Relaxed structures from a DFT study of Al on S's site in free-standing monolayer 1T-HfS2

They can include metastable forms and reference structures, such as a clean host or a free molecule. Learned potentials proposed many of the starting structures, and made any amorphous part.

A slab (AlHf36S71, charge +2, net moment 1 μB), relaxed in HSE06:
108
Lattice="21.8967 0 0 -10.9484 18.9631 0 0 0 19" pbc="T T F"
S 20.092 0.933 7.684
S 0.115 4.257 7.685
S 18.017 4.347 7.684
S 1.806 1.065 7.921
S 16.392 1.068 7.931
S 3.778 4.278 7.933
S -1.852 7.393 7.933
S 10.957 16.715 7.932
S 14.523 4.258 8.046
S 1.91 7.41 7.97
S 16.348 7.417 8.047
S 0.007 10.547 8.031
S 3.642 16.844 8.03
S 7.311 16.765 7.967
S 5.495 1.076 8.054
S 9.122 1.08 8.109
S 12.748 1.081 8.07
S 7.318 4.239 8.137
S 10.934 4.242 8.15
S 5.518 7.387 8.123
S -3.685 10.542 8.07
S 3.687 10.534 8.09
S 14.567 10.533 8.149
S -5.497 13.684 8.108
S -1.836 13.699 8.078
S 1.832 13.691 8.07
S 5.494 13.664 8.089
S 9.135 13.652 8.121
S 12.761 13.667 8.135
S -7.308 16.827 8.053
S -3.654 16.859 8.08
S -0.009 16.865 8.077
S 9.129 7.385 8.193
S 12.742 7.392 8.166
S 7.322 10.522 8.161
S 10.942 10.525 8.192
Hf 19.962 3.224 8.602
Hf 1.974 3.258 9.132
Hf 10.938 18.787 9.133
Hf 0.032 6.353 9.242
Hf 7.287 18.919 9.239
Hf 16.375 3.19 9.334
Hf 18.198 6.347 9.336
Hf 3.651 -0.001 9.413
Hf -1.827 9.491 9.433
Hf 3.64 18.961 9.431
Hf 5.527 3.152 9.532
Hf 12.761 3.16 9.545
Hf 14.57 6.337 9.549
Hf 3.683 6.377 9.498
Hf -5.48 9.493 9.544
Hf 1.822 9.504 9.461
Hf -3.648 12.646 9.517
Hf -0.004 12.649 9.491
Hf 3.643 12.646 9.515
Hf 9.092 15.746 9.496
Hf -9.09 15.761 9.53
Hf -5.465 15.804 9.507
Hf -1.824 15.802 9.516
Hf 1.817 15.803 9.49
Hf 5.453 15.794 9.459
Hf -3.646 18.954 9.508
Hf -0.003 18.96 9.517
Hf 9.139 3.162 9.574
Hf 7.312 6.327 9.612
Hf 10.943 6.325 9.626
Hf 5.484 9.497 9.573
Hf 9.127 9.48 9.641
Hf 12.767 9.484 9.625
Hf -7.293 12.629 9.573
Hf 7.291 12.626 9.572
Hf 10.95 12.628 9.61
S 18.502 2.186 10.54
S -1.766 5.006 10.541
S 1.731 5.163 10.729
S 9.166 18.043 10.728
S 3.505 2.155 10.786
S 16.509 5.217 10.836
S -0.012 8.325 10.807
S -9.238 18.011 10.786
S 5.557 17.972 10.805
S 14.692 2.114 10.864
S -3.609 8.343 10.865
S 3.602 8.408 10.947
S -1.815 11.547 10.913
S 1.811 11.567 10.925
S 0.008 14.745 10.932
S -3.654 14.755 10.947
S 3.661 14.772 10.924
S 7.292 14.801 10.945
S -5.533 17.943 10.909
S -1.832 17.911 10.947
S 1.866 17.922 10.912
S 7.268 2.092 10.976
S 10.965 2.091 10.982
S 9.116 5.249 11.039
S 12.808 5.248 11.005
S 5.416 5.252 10.963
S 7.271 8.429 11.041
S 14.632 8.408 11.005
S -5.453 11.583 10.981
S 5.452 11.602 10.991
S 9.109 11.613 11.04
S 12.785 11.605 11.038
S -7.302 14.784 10.974
S 10.932 14.807 10.961
S 10.954 8.426 11.066
Al -1.062 2.714 11.316

A slab (AlHf36S71, charge +1, net moment 2 μB), relaxed in HSE06:
108
Lattice="21.8967 0 0 -10.9484 18.9631 0 0 0 19" pbc="T T F"
S 1.874 1.025 7.664
S 20.064 1.111 7.817
S -0.053 4.192 7.818
S 3.789 4.273 7.806
S 10.966 16.707 7.806
S 5.546 1.082 7.867
S 18.104 4.297 7.88
S 1.843 7.379 7.942
S -7.287 16.78 7.866
S 7.304 16.837 7.942
S 9.152 1.079 8.014
S 12.77 1.078 8.032
S 16.391 1.087 7.976
S 7.345 4.236 8.009
S -1.87 7.385 7.976
S 5.506 7.38 8.024
S -3.672 10.525 8.031
S 0 10.533 8
S 3.67 10.529 8.02
S 12.777 13.645 8.007
S -5.482 13.658 8.013
S -1.822 13.683 8.009
S 1.834 13.69 8.019
S 5.49 13.68 8.019
S 9.134 13.665 8.023
S -3.627 16.843 7.968
S 0.012 16.86 8.009
S 3.651 16.857 8
S 10.951 4.236 8.08
S 14.57 4.239 8.059
S 9.136 7.376 8.091
S 12.761 7.381 8.11
S 16.388 7.386 8.058
S 7.322 10.522 8.063
S 10.953 10.523 8.091
S 14.579 10.522 8.079
Hf 1.933 3.206 8.941
Hf 10.963 18.848 8.942
Hf 19.863 3.281 9.109
Hf -7.245 18.932 9.146
Hf 5.527 3.163 9.347
Hf 0.003 6.326 9.323
Hf 12.797 15.755 9.345
Hf 7.296 18.958 9.323
Hf 3.665 6.338 9.402
Hf -1.818 9.493 9.424
Hf 1.824 9.479 9.415
Hf 0.003 12.644 9.448
Hf -5.455 15.795 9.386
Hf -1.817 15.798 9.43
Hf 1.825 15.799 9.448
Hf 5.475 15.804 9.415
Hf 9.116 15.781 9.402
Hf -3.633 18.95 9.388
Hf 3.642 18.951 9.425
Hf 9.126 3.151 9.492
Hf 12.74 3.159 9.501
Hf 16.339 3.154 9.466
Hf 7.307 6.324 9.502
Hf 10.945 6.322 9.546
Hf 14.579 6.332 9.535
Hf -3.686 6.396 9.466
Hf -5.489 9.511 9.5
Hf 5.48 9.484 9.473
Hf 9.128 9.479 9.532
Hf 12.771 9.484 9.545
Hf -7.29 12.645 9.491
Hf -3.642 12.647 9.453
Hf 3.65 12.642 9.454
Hf 7.299 12.636 9.472
Hf 10.95 12.634 9.501
Hf 0 18.954 9.453
S 1.794 5.08 10.648
S 9.27 18.03 10.649
S 3.502 2.059 10.679
S 18.362 2.133 10.733
S -1.791 5.155 10.733
S -5.541 17.947 10.743
S -9.156 18.061 10.679
S 7.245 2.083 10.845
S 5.423 5.205 10.846
S 0.01 8.356 10.823
S -7.306 14.808 10.843
S 10.978 14.825 10.845
S 5.541 17.937 10.823
S 10.941 2.083 10.926
S 14.617 2.082 10.907
S 9.099 5.247 10.944
S 16.452 5.25 10.902
S -3.619 8.424 10.906
S 3.628 8.38 10.863
S 7.277 8.417 10.937
S -5.457 11.607 10.925
S -1.813 11.574 10.877
S 1.827 11.562 10.872
S 5.472 11.59 10.9
S 9.122 11.614 10.936
S 12.778 11.621 10.943
S 0.004 14.747 10.875
S -3.661 14.77 10.864
S 3.673 14.76 10.872
S 7.33 14.791 10.862
S -1.848 17.908 10.864
S 1.843 17.906 10.877
S 12.774 5.25 10.964
S 10.942 8.432 10.975
S 14.613 8.436 10.963
Al 1.22 1.401 11.336

A slab (AlHf36S71, charge +1), relaxed in HSE06:
108
Lattice="21.8967 0 0 -10.9484 18.9631 0 0 0 19" pbc="T T F"
S 1.911 1.003 7.491
S 20.054 1.117 7.72
S -0.065 4.199 7.719
S 3.773 4.238 7.713
S 10.989 16.738 7.714
S 5.56 1.069 7.758
S 18.123 4.286 7.797
S 1.835 7.369 7.833
S -7.27 16.773 7.758
S -3.619 16.838 7.847
S 7.309 16.85 7.834
S 9.156 1.073 7.897
S 12.775 1.076 7.921
S 16.401 1.09 7.872
S 7.328 4.218 7.901
S -1.867 7.376 7.872
S 5.5 7.367 7.897
S -3.668 10.522 7.921
S 0 10.527 7.88
S 3.672 10.524 7.892
S 7.321 10.523 7.93
S -5.475 13.657 7.897
S -1.819 13.68 7.894
S 1.838 13.688 7.892
S 5.495 13.682 7.892
S 9.143 13.678 7.897
S 12.784 13.668 7.901
S 0.016 16.859 7.894
S 3.656 16.86 7.88
S 10.951 4.229 7.961
S 14.577 4.237 7.953
S 9.135 7.371 7.966
S 12.766 7.379 7.989
S 16.392 7.382 7.953
S 10.957 10.527 7.967
S 14.586 10.525 7.961
Hf 1.885 3.16 8.842
Hf -10.917 18.911 8.845
Hf 3.649 0 9.03
Hf 19.887 3.268 9.041
Hf 0.003 6.322 9.227
Hf 7.3 18.961 9.228
Hf 5.477 3.128 9.257
Hf 3.658 6.315 9.278
Hf -1.816 9.492 9.313
Hf 1.833 9.476 9.293
Hf 5.486 9.473 9.344
Hf -3.644 12.648 9.338
Hf 0.009 12.64 9.322
Hf 3.66 12.636 9.324
Hf 7.312 12.637 9.345
Hf -9.093 15.816 9.257
Hf -5.461 15.809 9.267
Hf -1.816 15.797 9.312
Hf 1.831 15.796 9.322
Hf 5.483 15.799 9.293
Hf 9.133 15.798 9.279
Hf -3.648 18.949 9.267
Hf -0.002 18.956 9.338
Hf 3.645 18.951 9.313
Hf 9.108 3.151 9.369
Hf 12.74 3.161 9.386
Hf 16.347 3.156 9.366
Hf 7.298 6.304 9.37
Hf 10.938 6.322 9.419
Hf 14.578 6.333 9.422
Hf -3.683 6.389 9.366
Hf -5.491 9.51 9.386
Hf 9.127 9.48 9.399
Hf 12.767 9.49 9.419
Hf -7.298 12.66 9.369
Hf 10.963 12.651 9.371
S 1.792 5.071 10.539
S 9.278 18.036 10.541
S 3.483 2.053 10.557
S 18.354 2.129 10.646
S -1.79 5.165 10.646
S -5.548 17.952 10.624
S -9.158 18.078 10.558
S 7.244 2.074 10.734
S 5.421 5.211 10.725
S 0.014 8.362 10.71
S 3.629 8.376 10.734
S 1.834 11.562 10.744
S -7.298 14.813 10.734
S -3.655 14.768 10.74
S 3.677 14.754 10.744
S 7.334 14.793 10.735
S 10.972 14.823 10.725
S -1.843 17.905 10.74
S 5.538 17.931 10.71
S 10.939 2.086 10.802
S 14.614 2.082 10.796
S 9.097 5.246 10.822
S 12.769 5.253 10.843
S 16.447 5.253 10.8
S -3.619 8.427 10.796
S 7.278 8.415 10.802
S 10.94 8.433 10.847
S 14.608 8.439 10.843
S -5.46 11.607 10.803
S -1.807 11.574 10.759
S 5.477 11.587 10.768
S 9.124 11.613 10.802
S 12.778 11.622 10.822
S 0.01 14.743 10.752
S 1.846 17.902 10.759
Al 1.216 1.403 11.509

A slab (AlHf36S71, net moment 3 μB), relaxed in HSE06:
108
Lattice="21.8967 0 0 -10.9484 18.9631 0 0 0 19" pbc="T T F"
S -0.001 4.274 7.675
S 1.78 1.016 7.821
S 20.116 1.018 7.824
S 3.767 4.302 7.787
S 18.132 4.302 7.792
S 5.487 1.063 7.934
S 16.41 1.064 7.936
S -1.88 7.422 7.866
S 1.879 7.423 7.863
S 10.948 16.704 7.865
S 9.129 1.071 8.008
S 12.768 1.072 8.009
S 7.319 4.236 8.006
S 10.949 4.238 8.037
S 14.578 4.237 8.008
S 5.515 7.402 7.99
S 16.383 7.401 7.993
S -3.681 10.547 8.003
S 3.681 10.547 8.002
S 7.317 10.528 8.047
S 14.58 10.528 8.048
S -0.001 10.559 7.958
S -5.49 13.682 8.017
S -1.833 13.704 8
S 1.833 13.704 8
S 5.49 13.683 8.017
S 9.131 13.662 8.037
S 12.766 13.662 8.037
S -7.31 16.816 7.965
S 7.311 16.816 7.966
S -3.652 16.857 7.984
S 0 16.867 8.009
S 3.652 16.857 7.985
S 9.131 7.383 8.065
S 12.767 7.383 8.066
S 10.949 10.523 8.081
Hf 1.922 3.232 8.947
Hf 19.975 3.232 8.953
Hf 10.948 18.723 9.121
Hf 0 6.382 9.159
Hf 3.653 0.001 9.32
Hf 18.244 0.001 9.321
Hf -3.677 6.368 9.339
Hf 3.678 6.368 9.333
Hf 7.295 0.001 9.407
Hf 10.948 0.002 9.444
Hf 14.602 0.001 9.409
Hf 5.496 3.166 9.389
Hf 16.4 3.166 9.391
Hf -1.823 9.499 9.388
Hf 1.823 9.499 9.386
Hf -3.644 12.645 9.443
Hf 0 12.648 9.424
Hf 3.643 12.645 9.442
Hf -5.465 15.8 9.416
Hf -1.824 15.804 9.439
Hf 1.823 15.804 9.439
Hf 5.464 15.801 9.417
Hf 9.128 3.166 9.456
Hf 12.768 3.166 9.458
Hf 7.305 6.328 9.479
Hf 10.949 6.33 9.507
Hf 14.592 6.328 9.481
Hf -5.469 9.487 9.474
Hf 5.469 9.488 9.473
Hf 9.124 9.479 9.517
Hf 12.774 9.479 9.518
Hf -7.283 12.614 9.48
Hf 7.283 12.614 9.48
Hf 10.949 12.621 9.508
Hf -9.077 15.733 9.451
Hf 9.078 15.733 9.451
S 3.481 2.174 10.649
S 18.415 2.172 10.652
S -1.717 5.166 10.686
S 1.72 5.164 10.681
S 0 8.356 10.748
S -9.199 17.987 10.735
S 9.198 17.986 10.734
S 5.402 5.258 10.831
S 16.494 5.257 10.834
S -3.607 8.394 10.847
S 3.608 8.393 10.843
S -5.529 17.952 10.817
S 5.529 17.952 10.818
S 7.249 2.115 10.858
S 10.948 2.105 10.887
S 14.647 2.114 10.86
S 9.104 5.255 10.916
S 12.792 5.256 10.917
S 7.272 8.417 10.922
S 14.625 8.418 10.924
S -5.452 11.595 10.91
S -1.814 11.573 10.859
S 1.815 11.572 10.858
S 5.452 11.594 10.908
S 9.111 11.597 10.94
S 12.785 11.597 10.94
S -7.29 14.776 10.902
S -3.656 14.766 10.868
S 0 14.755 10.874
S 3.656 14.765 10.868
S 7.29 14.776 10.902
S 10.949 14.774 10.885
S -1.845 17.925 10.864
S 1.844 17.924 10.864
S 10.948 8.422 10.959
Al 0.004 3.525 11.325

A slab (AlHf36S71, net moment 1 μB), relaxed in HSE06:
108
Lattice="21.8967 0 0 -10.9484 18.9631 0 0 0 19" pbc="T T F"
S 20.087 0.887 7.607
S 0.152 4.285 7.607
S 18.048 4.329 7.65
S 1.83 1.05 7.889
S 16.373 1.056 7.877
S 3.706 4.237 7.923
S -1.852 7.416 7.877
S 1.898 7.408 7.9
S 7.306 16.776 7.899
S 10.956 16.795 7.922
S 5.483 1.069 8.015
S 12.748 1.075 8.013
S 14.548 4.24 7.978
S 5.498 7.377 8.046
S 16.375 7.405 7.977
S -3.681 10.546 8.013
S 3.675 10.537 8.016
S 0.001 10.553 7.981
S -1.838 13.703 8.028
S 1.823 13.696 8.019
S 5.485 13.673 8.015
S 9.133 13.674 8.045
S -7.308 16.841 8.014
S 3.634 16.846 7.981
S -3.659 16.862 8.043
S -0.013 16.865 8.029
S 9.115 1.071 8.058
S 7.299 4.226 8.064
S 10.935 4.23 8.076
S 9.124 7.379 8.095
S 12.751 7.387 8.08
S 7.312 10.527 8.073
S 10.944 10.532 8.094
S 14.577 10.538 8.075
S -5.494 13.694 8.057
S 12.763 13.69 8.063
Hf 20.02 3.191 8.54
Hf 1.871 3.21 9.174
Hf 0.008 6.322 9.188
Hf 10.928 18.898 9.174
Hf 7.302 18.956 9.188
Hf 16.428 3.175 9.29
Hf 18.237 6.31 9.29
Hf 3.639 0.006 9.402
Hf 14.602 0.004 9.391
Hf 3.649 6.349 9.424
Hf -1.826 9.476 9.391
Hf 1.815 9.487 9.402
Hf -0.003 12.642 9.446
Hf 1.823 15.806 9.446
Hf 5.465 15.809 9.402
Hf 9.099 15.789 9.424
Hf 7.296 -0.002 9.472
Hf 10.951 0.001 9.471
Hf 5.488 3.158 9.475
Hf 9.131 3.163 9.507
Hf 12.781 3.163 9.478
Hf 7.299 6.324 9.522
Hf 10.948 6.322 9.53
Hf 14.595 6.322 9.466
Hf 5.474 9.489 9.487
Hf 9.124 9.481 9.539
Hf 12.772 9.481 9.53
Hf 16.425 9.474 9.478
Hf -3.649 12.639 9.471
Hf 3.644 12.646 9.452
Hf 7.292 12.639 9.486
Hf 10.946 12.64 9.521
Hf 14.6 12.634 9.506
Hf -9.115 15.791 9.474
Hf -5.474 15.806 9.471
Hf -1.825 15.803 9.475
S 18.552 2.186 10.479
S -1.741 4.964 10.479
S 1.719 5.187 10.708
S 9.141 18.041 10.708
S 14.698 2.118 10.813
S 3.509 2.151 10.785
S 16.506 5.219 10.785
S -3.609 8.336 10.813
S -0.01 8.324 10.76
S -9.232 18.009 10.785
S 5.559 17.971 10.76
S 7.267 2.105 10.919
S 10.965 2.103 10.925
S 5.417 5.262 10.903
S 12.808 5.256 10.931
S 3.609 8.403 10.874
S 14.625 8.404 10.93
S -1.816 11.549 10.867
S -5.462 11.576 10.924
S 1.818 11.564 10.873
S 5.461 11.596 10.911
S 0.01 14.743 10.888
S -7.313 14.778 10.918
S -3.656 14.751 10.91
S 3.668 14.767 10.873
S 7.3 14.797 10.874
S 10.925 14.801 10.902
S -5.522 17.937 10.88
S -1.83 17.915 10.91
S 1.863 17.922 10.867
S 9.117 5.259 10.953
S 7.275 8.43 10.954
S 10.953 8.426 10.967
S 9.11 11.609 10.954
S 12.777 11.599 10.952
Al -1.011 2.691 11.393

A slab (AlHf36S71, charge -1, net moment 2 μB), relaxed in r2SCAN+rVV10:
108
Lattice="21.7999 0 0 -10.8999 18.8793 0 0 0 19" pbc="T T F"
S 1.841 1.035 7.814
S 19.957 1.034 7.811
S 0 4.225 7.813
S 3.675 4.22 7.835
S 18.126 4.219 7.831
S 10.899 16.734 7.833
S 5.464 1.054 7.881
S 9.087 1.056 7.912
S 12.712 1.056 7.911
S 16.335 1.052 7.878
S 7.275 4.201 7.918
S 10.899 4.203 7.927
S 14.524 4.2 7.915
S 5.458 7.347 7.918
S 9.085 7.344 7.937
S 12.713 7.344 7.936
S 16.341 7.347 7.915
S -1.827 7.352 7.879
S 1.828 7.353 7.882
S -3.641 10.489 7.911
S 0 10.491 7.896
S 3.641 10.489 7.913
S 7.272 10.485 7.928
S 10.899 10.485 7.936
S 14.526 10.485 7.925
S -5.454 13.628 7.911
S -1.82 13.633 7.909
S 1.82 13.633 7.909
S 5.453 13.627 7.912
S 9.083 13.625 7.917
S 12.716 13.625 7.916
S -7.264 16.767 7.879
S -3.632 16.781 7.896
S 0 16.785 7.909
S 3.631 16.78 7.896
S 7.262 16.766 7.88
Hf 1.833 3.156 9.184
Hf 19.967 3.155 9.18
Hf 10.899 18.859 9.182
Hf 3.634 -0.001 9.299
Hf 7.263 0.003 9.335
Hf 14.537 0.003 9.335
Hf 18.165 -0.001 9.297
Hf 5.432 3.141 9.335
Hf 16.368 3.141 9.332
Hf -3.62 6.28 9.332
Hf -0.001 6.294 9.299
Hf 3.619 6.28 9.336
Hf -1.818 9.435 9.335
Hf 1.817 9.435 9.337
Hf 0 12.584 9.343
Hf -5.455 15.734 9.334
Hf -1.819 15.734 9.342
Hf 1.818 15.734 9.343
Hf 5.454 15.734 9.336
Hf -9.089 15.751 9.333
Hf 9.087 15.752 9.334
Hf 10.9 0.003 9.352
Hf 9.076 3.147 9.36
Hf 12.724 3.147 9.359
Hf 7.26 6.289 9.361
Hf 10.9 6.292 9.376
Hf 14.539 6.289 9.358
Hf -5.447 9.433 9.358
Hf 5.446 9.433 9.361
Hf 9.082 9.44 9.376
Hf 12.717 9.44 9.375
Hf -7.271 12.592 9.358
Hf -3.636 12.585 9.351
Hf 3.635 12.585 9.353
Hf 7.271 12.593 9.36
Hf 10.899 12.594 9.359
S 3.585 2.096 10.726
S 18.213 2.096 10.723
S -1.793 5.203 10.724
S 1.79 5.204 10.727
S -9.106 17.872 10.724
S 9.105 17.873 10.725
S 7.25 2.093 10.787
S 10.9 2.093 10.792
S 14.55 2.094 10.786
S 5.432 5.233 10.781
S 9.076 5.24 10.805
S 12.725 5.24 10.804
S 16.368 5.233 10.778
S -3.622 8.378 10.785
S -0.001 8.373 10.762
S 3.621 8.379 10.788
S 7.259 8.386 10.806
S 10.9 8.391 10.819
S 14.541 8.386 10.803
S -5.447 11.539 10.791
S -1.816 11.532 10.779
S 1.814 11.533 10.781
S 5.446 11.54 10.794
S 9.083 11.547 10.805
S 12.717 11.546 10.803
S -7.272 14.7 10.785
S -3.637 14.688 10.779
S -0.001 14.684 10.784
S 3.636 14.688 10.781
S 7.271 14.7 10.787
S 10.9 14.705 10.779
S -5.466 17.839 10.761
S -1.822 17.831 10.78
S 1.822 17.831 10.78
S 5.465 17.84 10.761
Al -0.003 2.095 11.189

A slab (AlHf36S71, charge -1), relaxed in r2SCAN+rVV10:
108
Lattice="21.7999 0 0 -10.8999 18.8793 0 0 0 19" pbc="T T F"
S 1.789 0.892 7.697
S -0.154 4.257 7.698
S 3.847 4.324 7.709
S 5.491 1.052 7.946
S 1.833 7.383 7.948
S 19.98 1.053 7.991
S 18.099 4.221 8.005
S -1.897 7.381 7.978
S -7.277 16.701 7.975
S 10.884 16.722 8.005
S 9.104 1.072 8.094
S 12.72 1.068 8.134
S 16.335 1.065 8.106
S 7.314 4.223 8.058
S 14.526 4.206 8.15
S 16.318 7.347 8.115
S 5.493 7.378 8.058
S 9.099 7.356 8.148
S -3.665 10.493 8.095
S -0.008 10.509 8.053
S 3.658 10.503 8.093
S 7.281 10.495 8.149
S 14.512 10.482 8.146
S -5.466 13.614 8.095
S -1.822 13.637 8.088
S 1.825 13.646 8.111
S 5.462 13.637 8.133
S 9.085 13.633 8.148
S 12.701 13.614 8.113
S -3.624 16.773 8.053
S 0.009 16.792 8.111
S 3.636 16.789 8.125
S 7.268 16.771 8.105
S 10.908 4.213 8.151
S 12.711 7.349 8.177
S 10.899 10.488 8.175
Hf 1.891 3.194 8.599
Hf 19.915 3.21 9.272
Hf -0.021 6.308 9.275
Hf 10.917 18.801 9.274
Hf -7.268 18.861 9.271
Hf 5.442 3.164 9.373
Hf 3.641 6.285 9.374
Hf 7.256 0.007 9.472
Hf 18.168 0.006 9.5
Hf -3.647 6.331 9.511
Hf 7.266 6.298 9.549
Hf -1.815 9.449 9.484
Hf 1.813 9.435 9.472
Hf -3.634 12.591 9.534
Hf -0.005 12.587 9.529
Hf -9.062 15.711 9.508
Hf -5.446 15.737 9.483
Hf -1.823 15.736 9.529
Hf 10.89 0.001 9.557
Hf 14.528 -0.001 9.563
Hf 16.323 3.144 9.569
Hf 9.067 3.151 9.561
Hf 12.698 3.151 9.595
Hf 10.894 6.298 9.614
Hf 14.525 6.298 9.607
Hf 5.441 9.432 9.56
Hf 9.079 9.44 9.612
Hf 12.708 9.44 9.621
Hf -5.458 9.452 9.57
Hf -7.265 12.582 9.569
Hf 3.625 12.585 9.555
Hf 7.257 12.577 9.593
Hf 10.895 12.586 9.605
Hf 1.808 15.733 9.562
Hf 5.442 15.737 9.562
Hf 9.065 15.721 9.567
S 3.325 2.175 10.566
S 1.726 4.944 10.567
S -1.719 5.174 10.808
S 0.003 8.292 10.848
S -5.539 17.889 10.846
S -9.097 17.958 10.808
S 7.162 2.109 10.907
S 18.291 2.143 10.883
S 5.363 5.199 10.881
S 3.588 8.302 10.907
S 9.18 17.924 10.883
S 10.872 2.092 11.012
S 14.554 2.097 11.02
S 9.04 5.232 11.015
S 16.395 5.243 10.992
S -3.598 8.371 10.968
S 7.23 8.367 11.014
S 14.548 8.394 11.039
S -5.444 11.546 11.009
S -1.818 11.513 10.959
S 1.8 11.497 10.962
S 5.428 11.524 11.01
S 12.722 11.557 11.038
S -7.271 14.732 10.967
S -3.66 14.702 10.959
S -0.018 14.678 10.981
S 3.63 14.683 11
S 7.273 14.71 11.018
S 10.918 14.731 10.99
S -1.864 17.843 10.963
S 1.81 17.834 11.001
S 5.488 17.857 10.986
S 12.715 5.238 11.052
S 10.889 8.39 11.061
S 9.073 11.547 11.05
Al 1.007 2.674 11.303

A slab (AlHf36S71, charge -1, net moment 4 μB), relaxed in r2SCAN+rVV10:
108
Lattice="21.7999 0 0 -10.8999 18.8793 0 0 0 19" pbc="T T F"
S 1.834 1.037 7.821
S 19.967 1.034 7.815
S 0.003 4.218 7.807
S 5.468 1.053 7.897
S 9.09 1.057 7.939
S 12.712 1.056 7.935
S 16.334 1.053 7.902
S 3.687 4.229 7.863
S 7.281 4.202 7.937
S 14.522 4.201 7.936
S 18.114 4.228 7.862
S -1.829 7.354 7.899
S 1.833 7.354 7.898
S 5.464 7.35 7.945
S 16.339 7.35 7.939
S -3.643 10.491 7.933
S 0.001 10.494 7.925
S 3.646 10.49 7.935
S -5.454 13.626 7.941
S -1.818 13.634 7.934
S 1.821 13.634 7.938
S 5.457 13.626 7.94
S 12.718 13.621 7.945
S 10.899 16.718 7.869
S -7.263 16.762 7.9
S -3.629 16.78 7.928
S 0.002 16.785 7.932
S 3.631 16.779 7.929
S 7.265 16.762 7.901
S 10.901 4.204 7.96
S 9.09 7.345 7.964
S 12.713 7.345 7.966
S 7.274 10.486 7.964
S 10.901 10.484 7.964
S 14.527 10.486 7.962
S 9.084 13.621 7.95
Hf 1.846 3.163 9.173
Hf 19.957 3.161 9.17
Hf 10.903 18.842 9.178
Hf 0 6.298 9.314
Hf -7.256 18.874 9.318
Hf 7.263 18.877 9.319
Hf 7.27 0.002 9.359
Hf 10.902 0.002 9.38
Hf 14.535 0.001 9.359
Hf 5.441 3.14 9.357
Hf 9.08 3.148 9.387
Hf 12.723 3.147 9.387
Hf 16.36 3.14 9.356
Hf -3.623 6.287 9.356
Hf 3.626 6.288 9.358
Hf 7.265 6.289 9.389
Hf 10.902 6.291 9.406
Hf 14.538 6.29 9.388
Hf -5.447 9.433 9.389
Hf -1.817 9.438 9.356
Hf 1.819 9.438 9.356
Hf 5.451 9.434 9.391
Hf 9.085 9.438 9.408
Hf 12.719 9.439 9.408
Hf -7.268 12.587 9.392
Hf -3.633 12.584 9.38
Hf 0.002 12.585 9.37
Hf 3.637 12.584 9.382
Hf 7.272 12.588 9.394
Hf 10.901 12.589 9.396
Hf -9.08 15.74 9.365
Hf -5.449 15.731 9.36
Hf -1.815 15.732 9.371
Hf 1.818 15.733 9.372
Hf 5.452 15.732 9.362
Hf 9.083 15.741 9.366
S 3.579 2.096 10.738
S 18.226 2.097 10.738
S -1.786 5.195 10.735
S 1.79 5.195 10.733
S -9.108 17.879 10.739
S 9.113 17.878 10.737
S 7.252 2.09 10.805
S 10.902 2.092 10.827
S 14.553 2.09 10.805
S 5.431 5.23 10.807
S 9.079 5.237 10.834
S 12.727 5.238 10.837
S 16.375 5.23 10.802
S -3.616 8.376 10.804
S 0.002 8.367 10.784
S 3.621 8.377 10.806
S 7.261 8.384 10.841
S 10.903 8.388 10.845
S 14.544 8.383 10.84
S -5.443 11.537 10.827
S -1.81 11.528 10.806
S 1.815 11.528 10.81
S 5.448 11.537 10.825
S 9.085 11.543 10.842
S 12.721 11.543 10.838
S -7.266 14.699 10.81
S -3.635 14.688 10.814
S 0.002 14.681 10.808
S 3.639 14.688 10.815
S 7.271 14.699 10.811
S 10.902 14.706 10.816
S -5.465 17.84 10.783
S -1.823 17.83 10.811
S 1.827 17.83 10.808
S 5.469 17.84 10.787
Al -0.002 2.107 11.193
